[DFT (PBEsol)] rhombohedral Cd1 O8 S2 Sr1 (No. 148): elastic modulus C33 = 74.21 GPa, elastic modulus C44 = 36.11 GPa, isotropic Poisson ratio (VRH) = 0.298, longitudinal sound velocity v_l (polycrystalline) = 4.812 km s⁻¹, polycrystalline shear wave velocity = 2.583 km s⁻¹, Debye temperature from elastic wave velocities = 370.2 K
[DFT (PBEsol)] hexagonal Bi1 Ca3 Na3 Sb2 (No. 189), on the lattice of Na3Sr3Sb2Bi: elastic modulus C33 = 52.07 GPa, elastic modulus C44 = 17.53 GPa, isotropic Poisson ratio (VRH) = 0.179, longitudinal sound velocity v_l (polycrystalline) = 3.476 km s⁻¹, polycrystalline shear wave velocity = 2.173 km s⁻¹, Debye temperature from elastic wave velocities = 225.5 K
[hybrid DFT (HSE06)] rhombohedral Al5 Ga1 In1 N7 (No. 160): elastic modulus C33 = 438.1 GPa, elastic modulus C44 = 90.17 GPa, isotropic Poisson ratio (VRH) = 0.265, empirical Vickers hardness estimate = 16.54 GPa, longitudinal sound velocity v_l (polycrystalline) = 8.807 km s⁻¹, polycrystalline shear wave velocity = 4.979 km s⁻¹
[DFT (PBEsol)] LiZrPt2 (P4/mmm): elastic modulus C33 = 308.6 GPa, elastic modulus C44 = 44.98 GPa, polycrystalline shear wave velocity = 2.047 km s⁻¹, Debye temperature from elastic wave velocities = 272.9 K
[DFT-LDA] rhombohedral Ag2 I6 Ir1 (No. 148): elastic modulus C33 = 34.38 GPa, elastic modulus C44 = 10.74 GPa, isotropic Poisson ratio (VRH) = 0.330
[DFT (PBEsol)] tetragonal Co4 Ti5 W1 (No. 123): elastic modulus C33 = 311.2 GPa, elastic modulus C44 = 59.31 GPa, isotropic Poisson ratio (VRH) = 0.370, longitudinal sound velocity v_l (polycrystalline) = 5.708 km s⁻¹, polycrystalline shear wave velocity = 2.591 km s⁻¹, Debye temperature from elastic wave velocities = 367.6 K
[DFT (PBEsol)] tetragonal Ga2 Y1 (No. 141): elastic modulus C33 = 193.5 GPa, elastic modulus C44 = 58.26 GPa, isotropic Poisson ratio (VRH) = 0.239, longitudinal sound velocity v_l (polycrystalline) = 5.005 km s⁻¹, polycrystalline shear wave velocity = 2.932 km s⁻¹, Debye temperature from elastic wave velocities = 354.6 K
[DFT (PBEsol)] rhombohedral I1 N1 Sr2 (No. 166): elastic modulus C33 = 84.98 GPa, elastic modulus C44 = 25.81 GPa, isotropic Poisson ratio (VRH) = 0.251, longitudinal sound velocity v_l (polycrystalline) = 4.085 km s⁻¹, polycrystalline shear wave velocity = 2.357 km s⁻¹, Debye temperature from elastic wave velocities = 262.8 K
[r2SCAN+D3(BJ)] rhombohedral Bi2 S4 Sr1 (No. 166), on the lattice of CaBi2S4: elastic modulus C33 = 65.69 GPa, elastic modulus C44 = 32.18 GPa, isotropic Poisson ratio (VRH) = 0.274
[DFT (PBEsol)] trigonal O6 S2 Se1 Yb6 (No. 162): elastic modulus C33 = 231.7 GPa, elastic modulus C44 = 89.26 GPa, isotropic Poisson ratio (VRH) = 0.266, longitudinal sound velocity v_l (polycrystalline) = 5.085 km s⁻¹, polycrystalline shear wave velocity = 2.871 km s⁻¹, Debye temperature from elastic wave velocities = 382.8 K
[DFT (PBEsol)] rhombohedral Br2 K1 Tl1 (No. 166), on the lattice of KTlI2: elastic modulus C33 = 13.51 GPa, elastic modulus C44 = 4.94 GPa, isotropic Poisson ratio (VRH) = 0.192, longitudinal sound velocity v_l (polycrystalline) = 1.820 km s⁻¹, polycrystalline shear wave velocity = 1.124 km s⁻¹, Debye temperature from elastic wave velocities = 106.0 K
[DFT (r2SCAN)] Hf4GaGeC2 (P-6m2): elastic modulus C33 = 284.0 GPa, elastic modulus C44 = 113.1 GPa, isotropic Poisson ratio (VRH) = 0.218, longitudinal sound velocity v_l (polycrystalline) = 5.161 km s⁻¹, polycrystalline shear wave velocity = 3.099 km s⁻¹, Debye temperature from elastic wave velocities = 405.0 K
[DFT (PBEsol)] Sc4TaCd5 (P4/mmm): elastic modulus C33 = 101.3 GPa, elastic modulus C44 = 71.26 GPa, isotropic Poisson ratio (VRH) = 0.345
[DFT (PBEsol)] Ir5Pd (P4/mmm): elastic modulus C33 = 524.8 GPa, elastic modulus C44 = 216.9 GPa, isotropic Poisson ratio (VRH) = 0.264, longitudinal sound velocity v_l (polycrystalline) = 5.376 km s⁻¹, polycrystalline shear wave velocity = 3.045 km s⁻¹, Debye temperature from elastic wave velocities = 416.9 K
[DFT (r2SCAN)] trigonal Al2 Cu1 Rh3 (No. 156): elastic modulus C33 = 372.4 GPa, elastic modulus C44 = 64.68 GPa, isotropic Poisson ratio (VRH) = 0.302, longitudinal sound velocity v_l (polycrystalline) = 5.916 km s⁻¹, polycrystalline shear wave velocity = 3.152 km s⁻¹, Debye temperature from elastic wave velocities = 439.8 K
[vdW-DF2] tetragonal Cu1 La3 N3 (No. 123): elastic modulus C33 = 212.0 GPa, elastic modulus C44 = 41.82 GPa, isotropic Poisson ratio (VRH) = 0.278, longitudinal sound velocity v_l (polycrystalline) = 5.128 km s⁻¹, polycrystalline shear wave velocity = 2.845 km s⁻¹, Debye temperature from elastic wave velocities = 353.3 K
[hybrid DFT (HSE06)] hexagonal In5 Ni1 Y3 (No. 189): elastic modulus C33 = 120.6 GPa, elastic modulus C44 = 67.94 GPa, isotropic Poisson ratio (VRH) = 0.220, longitudinal sound velocity v_l (polycrystalline) = 4.476 km s⁻¹, polycrystalline shear wave velocity = 2.683 km s⁻¹, Debye temperature from elastic wave velocities = 308.8 K
[DFT (r2SCAN)] trigonal Ag1 Cs1 F6 Pt1 (No. 149): elastic modulus C33 = 22.52 GPa, elastic modulus C44 = 10.85 GPa, isotropic Poisson ratio (VRH) = 0.405, longitudinal sound velocity v_l (polycrystalline) = 2.514 km s⁻¹, polycrystalline shear wave velocity = 1.004 km s⁻¹, Debye temperature from elastic wave velocities = 122.6 K
[DFT (PBEsol)] La4AsTe7 (P-4m2): elastic modulus C33 = 98.08 GPa, elastic modulus C44 = 29.30 GPa, isotropic Poisson ratio (VRH) = 0.284, longitudinal sound velocity v_l (polycrystalline) = 3.813 km s⁻¹, polycrystalline shear wave velocity = 2.093 km s⁻¹, Debye temperature from elastic wave velocities = 224.1 K
[r2SCAN+D3(BJ)] rhombohedral At3 P1 (No. 148), on the lattice of AsAt3: elastic modulus C33 = 14.46 GPa, elastic modulus C44 = 8.43 GPa, isotropic Poisson ratio (VRH) = 0.171
[hybrid DFT (HSE06)] tetragonal Ge2 La1 Pd1 Pt1 (No. 119): elastic modulus C33 = 193.3 GPa, elastic modulus C44 = 52.56 GPa, isotropic Poisson ratio (VRH) = 0.328, longitudinal sound velocity v_l (polycrystalline) = 4.268 km s⁻¹, polycrystalline shear wave velocity = 2.161 km s⁻¹, Debye temperature from elastic wave velocities = 268.4 K
[DFT (r2SCAN)] VCrGaC (P-3m1): elastic modulus C33 = 343.5 GPa, elastic modulus C44 = 157.9 GPa, isotropic Poisson ratio (VRH) = 0.225, longitudinal sound velocity v_l (polycrystalline) = 7.472 km s⁻¹, polycrystalline shear wave velocity = 4.453 km s⁻¹, Debye temperature from elastic wave velocities = 653.6 K
[DFT (PBEsol)] tetragonal Cd1 Ge2 Mg1 Rh8 Zn4 (No. 139): elastic modulus C33 = 257.2 GPa, elastic modulus C44 = 103.9 GPa, isotropic Poisson ratio (VRH) = 0.305, longitudinal sound velocity v_l (polycrystalline) = 5.418 km s⁻¹, polycrystalline shear wave velocity = 2.872 km s⁻¹, Debye temperature from elastic wave velocities = 399.3 K
[DFT (r2SCAN)] AlBSb2 (R3m): elastic modulus C33 = 168.2 GPa, elastic modulus C44 = 37.63 GPa, isotropic Poisson ratio (VRH) = 0.235, empirical Vickers hardness estimate = 6.704 GPa, longitudinal sound velocity v_l (polycrystalline) = 5.104 km s⁻¹, polycrystalline shear wave velocity = 3.003 km s⁻¹